DFT results

## CsTlMg₂Sb₂ [P3̄m1]
r2SCAN results
formation energy: -0.48 eV atom⁻¹

## Zr₃TaAl₂C₂ [P3̄m1]
PBEsol results
formation energy: -0.66 eV atom⁻¹

## Ba₂InO₃F [P4/nmm]
LAK results
remark: doubtful: it includes the strain energy of another functional's geometry
formation energy: -2.90 eV atom⁻¹

## cadmium aluminate [P2₁/m], (001)-plane biaxial strain: +2%, cell clamped out of plane
r2SCAN results
computed electronic band gap: 3.08 eV

## TiFeNi2 [I4/mmm], on the lattice of TiFePt2
r2SCAN results
remark: doubtful
v_L (polycrystal): 4.412 km s⁻¹
polycrystalline transverse sound velocity: 2.662 km s⁻¹
θ_D^el: 359.8 K

## MgRuCo2C [P4/mmm], +1.5% biaxial strain in the (001) plane
PBEsol results
strain energy E_s: 6.571 meV per atom
half-trace of the in-plane stress tensor (compression negative): 6.332 GPa

## GaSbSe [Cm]
r2SCAN+rVV10 results
⟨d_NN⟩ (Ga site, 4-fold coordination): 2.515 Å

## Zr₂ZnAl [P4/mmm]
SevenNet-l3i5 (machine-learned potential) results
remark: doubtful: it relaxed to a cell whose proportions differ from the given one's by over 8%
elastic constant C44: 55.37 GPa
isotropic Poisson ratio (VRH): 0.365
v_L (polycrystal): 4.855 km s⁻¹
polycrystalline transverse sound velocity: 2.237 km s⁻¹
θ_D^el: 281.7 K